Calculated properties

We ran HSE06+D3 on chalcopyrite In$_{0.5}$Ga$_{0.5}$Sb and found that its net magnetization is 0.00 Bohr magnetons per atom.